First-principles data

At the HSE level, Ni2In3 in P-3m1 shows a density of states within about 0.4 eV of the Fermi level of 0.256 states/eV per atom.